Simulation summary

Be₃HgTe₄ [I4̄2m] by r2SCAN -> high-frequency relative permittivity 8.16, frequency of the lowest Γ-point optical mode 55 cm-1, highest Γ-point phonon frequency including LO–TO splitting 486 cm-1, polar coupling factor 1/ε(∞) − 1/ε(0) 0.0314
potassium metasilicate (K₂SiO₃) [Cmcm] by r2SCAN -> high-frequency relative permittivity 2.38, frequency of the lowest Γ-point optical mode 65 cm-1, highest Γ-point phonon frequency including LO–TO splitting 1091 cm-1, average frequency ω_avg of the polar lattice vibrations 193 cm-1
AgScS2 [R-3m] by r2SCAN -> high-frequency relative permittivity 7.93, wavenumber of the softest optical phonon 41 cm-1, highest Γ-point phonon frequency including LO–TO splitting 361 cm-1, in-phase vibration frequency of Ag and its periodic replicas 52 cm-1
B₂BeCaO₅ [I4̄] by r2SCAN -> high-frequency relative permittivity 2.28, frequency of the lowest Γ-point optical mode -50 cm-1, highest Γ-point phonon frequency including LO–TO splitting 1589 cm-1
As₂Li₄Zn [R3m] by r2SCAN -> high-frequency relative permittivity 9.49
Cu₂NaSe₄Ta [P4̄2m] by r2SCAN -> high-frequency relative permittivity 4.98
GeLi₂Te₂ [P3̄m1] by r2SCAN -> high-frequency relative permittivity 13.64
AsBeLi [P4/nmm] by HSE06 -> high-frequency relative permittivity 8.16, frequency of the lowest Γ-point optical mode 118 cm-1, highest Γ-point phonon frequency including LO–TO splitting 578 cm-1